Q: What does rVV10 give for triclinic C26H26I2N2S3 in P-1?
A: The shear modulus (Hill average) is 4.50 GPa, the Young's modulus (Hill average) is 12.26 GPa and the Poisson's ratio (Hill average) is 0.362.

Task: estimate the PET-OMAD-S (machine-learned potential) result for tetragonal W5As4 in I4/m.
Answer: shear modulus (Hill average) 92.46 GPa, Young's modulus (Hill average) 236.0 GPa, elastic constant C11 310.6 GPa, elastic constant C12 118.4 GPa, elastic constant C13 116.7 GPa and elastic constant C33 261.9 GPa

Q: What does PET-OMat-S (machine-learned potential) give for trigonal Hg6S4SeTe in P3m1?
A: The shear modulus (Hill average) is 14.38 GPa, the Young's modulus (Hill average) is 38.81 GPa, the elastic constant C11 is 61.65 GPa, the elastic constant C12 is 35.53 GPa, the elastic constant C13 is 28.55 GPa and the elastic constant C33 is 79.20 GPa.

Q: What does GFN1-xTB (tight binding) give for B4AlP3As2 in Imm2?
A: The shear modulus (Hill average) is 91.32 GPa, the Young's modulus (Hill average) is 222.0 GPa, the Poisson's ratio (Hill average) is 0.215, the Vickers hardness (empirical estimate) is 13.79 GPa, the longitudinal speed of sound in a polycrystal is 8.236 km/s and the transverse speed of sound in a polycrystal is 4.961 km/s.